Calculations on the band of the Si-O stretch of OH bonded to Si (mixed with the motion of the slab's own bonds; 4 modes per cell) at the reacting site after the step B-O-H* + HfCl4 → B-O-HfCl3* + HCl (earlier: BCl3 binds at O-H and loses Cl as HCl, then H2O replaces the grafted group's Cl with OH, releasing HCl (twice)) on α-cristobalite SiO2(101) with 4.9 single silanols per nm² (1.6 nm² cell) with GGA-PBEsol (remark: not checked against measurements; the product may have lower forms) yield an infrared intensity (per cell, field normal to the surface) of 100 km/mol.